With r2SCAN meta-GGA, we obtain for the neutral Va_Ba defect in Ba3Lu2O6 (space group I4/mmm) (in the barium-rich limit, 4e position at fractional coordinates 0, 0, 0.18) an E_f of 7.44 eV. Calculations on a neutral O vacancy in γ-Zn3(PO4)2 (space group P21/c) (site 4e at 0.19 0.58 0.14, O-rich) with r2SCAN meta-GGA yield an E_f of 4.26 eV. With HSE06 hybrid DFT, we obtain for the H_i defect in BiBO3 (bismuth orthoborate) (space group P21/c) a trap level E_t − E_v (+/-) of 2.87 eV and a trap depth E_c − E_t (+/-) of 1.56 eV. Calculations on Tl on Pb's site in PbUO2(SeO3)2 (space group Pmc21) (site 2b at 0.5 0.44 0.2) with r2SCAN with HSE06 band edges (remark: further charges may be stable) yield a trap level E_t − E_v (+/-) of 1.39 eV and a trap depth E_c − E_t (+/-) of 2.16 eV. With r2SCAN+rVV10, we obtain for La3BiAsO(1 0 0) (space group P21/m) (La-terminated, with As beneath) a work function of 2.54 eV. With r2SCAN meta-GGA, we obtain for a dilute Mg solute on W's site in hexagonal WC (space group P-6m2) (remark: with a chemical potential of -0.35 eV for the replaced atom) an enthalpy of solution from the pure element of 3.65 eV. With r2SCAN with HSE06 band edges, we obtain for the N_S defect in chalcopyrite silver thioaluminate (at the allowed chemical potentials that minimize its formation energy) (remark: further charges may be stable) a formation energy at the VBM for charge state +2 of 3.07 eV, a formation energy at the VBM for charge state +1 of 3.45 eV, a formation energy at the VBM for charge state 0 of 2.66 eV and a formation energy at the VBM for charge state -1 of 3.62 eV. With r2SCAN meta-GGA, we obtain for CeNiAs(0001) (space group P-6m2) (Ce-terminated, with NiAs beneath) a work function of 3.26 eV. Calculations on the (100) surface of wilkmanite (Ni3Se4) (space group C2/m) (ending in Ni over Se) with r2SCAN meta-GGA yield a work function of 5.63 eV. With r2SCAN+rVV10, we obtain for a random alloy of Mo0.744W0.256S2 (space group R3m) a heat of mixing of -1.2 meV atom⁻¹, a regular-solution interaction parameter of -0.020 eV per shared site, a density ρ of 5.60 g/cm^3 and a relative volume deviation from Vegard's law of 0.1 %. With HSE06 hybrid DFT, we obtain for AlRhO3(0001) (space group P63/mmc) (terminated by half a layer of AlO, with O beneath, from the bulk band edges) an electron affinity χ of 3.34 eV. With r2SCAN with HSE06 band edges, we obtain for the Si_B defect in Ca3(BO3)2 (tricalcium borate) (space group R-3c) a trap level E_t − E_v (+/0) of 3.43 eV, a trap depth E_c − E_t (+/0) of 3.32 eV, a trap level E_t − E_v (0/-) of 3.75 eV and a trap depth E_c − E_t (0/-) of 3.00 eV.